Computed values

When a 2D sheet of TiP₂O₆F₂ (P3̄m1, no. 164) (1-layer) is calculated with mTASK, the IP is 8.09 eV.